bare Cu(111), surface Cu atom (bonded to 9 Cu, and to Ru of the adsorbate; 0.1 Å above the adsorbate-free surface's top heavy atom; one of 3 alike) beside the adsorbed product of the step RuCp2 → Ru(C5H5)* + C5H5*, coverage 1.14 per nm² by r2SCAN ΔSCF on r2SCAN+rVV10 geometries (remark: its lab check passed, but had no case like this; the product may have lower forms) -> core-level Cu 2p3/2 binding energy (from the Fermi level, calibrated to one measured line) 932.51 eV, core-level Cu 2p3/2 binding-energy shift (relative to the substrate's own line) -0.29 eV, initial-state part of the Cu 2p3/2 shift (relative to the substrate's own line) -0.24 eV, final-state (screening) part of the Cu 2p3/2 shift (relative to the substrate's own line) -0.05 eV